| Compound | Case | Method | Remark | Result |
|---|---|---|---|---|
| thermal ALD of Ru on Ru(0001) from Ru(Me-amd)2(CO)2, then O2, then NH3 | doses: 10 Pa for 2 s then 100 Pa for 10 s then 100 Pa for 10 s, with 5 s purges, Me-amd: N,N'-dimethylacetamidinate | a mean-field microkinetic model on r2SCAN+rVV10//rev-vdW-DF2 (worse than guessing on published processes) | this model missed its lab check; the model has no sink for the precursor's carbon, so any that stays limits growth; no growth of Ru, with solid RuO2 favoured; that may be false, as this functional puts deposition too far uphill | net per-cycle Ru growth at 100 °C 0.00 atoms/nm² |
| thermal ALD of RuSi on Ru/Si-terminated CsCl-type RuSi(110) from Ru(C6H6)(chd), then SiH3CH3 | doses: 10 Pa for 2 s then 100 Pa for 10 s, with 5 s purges, chd: 1,3-cyclohexadiene | a mean-field microkinetic model on rev-vdW-DF2 (worse than guessing on published processes) | this model missed its lab check; growth from the precursor alone may be false; the model has no sink for the precursor's carbon, so any that stays limits growth; no growth of RuSi, with solid C favoured; that may be false, as this functional puts deposition too far uphill | net per-cycle Ru growth at 200 °C 0.00 atoms/nm²; net per-cycle Si growth at 200 °C 0.00 atoms/nm²; net per-cycle Ru growth at 300 °C 0.00 atoms/nm²; net per-cycle Si growth at 300 °C 0.00 atoms/nm² |